Calculated properties

We ran r²SCAN with semicore states on a Zn atom (bonded to 4 O at 1.92 to 2.09 Å) in amorphous InGaZnO4 of low density (5.24 g/cm³) (defect-free, quenched sample 3) (remark: such values missed their lab check; a learned potential made the glass) and found that its quadrupole coupling C_Q of ⁶⁷Zn is -20.6 MHz.